First-principles data

r2SCAN+D4 gives LaZrIr (#129) a shear modulus G of 21 GPa and an E of 58 GPa.
r2SCAN predicts that Nb5S4 (#87) has a shear modulus G of 65 GPa and an E of 168 GPa.
r2SCAN gives CaLaAlO4 (#107) a shear modulus G of 90 GPa and an E of 230 GPa.
r2SCAN predicts that Ta2S (#57) has a shear modulus G of 78 GPa and an E of 202 GPa.
r2SCAN+D4 gives ordered Ta2Se0.5S0.5 (#99) a shear modulus G of 55 GPa and an E of 135 GPa.
r2SCAN gives HfTa3C2 (#164) a shear modulus G of 139.8 GPa and an E of 349 GPa.
r2SCAN gives Mg4TiN4 (#63) a shear modulus G of 62 GPa and an E of 162 GPa.
r2SCAN gives Sr2ZnAl7 (P4mm) a shear modulus G of 42 GPa and an E of 103 GPa.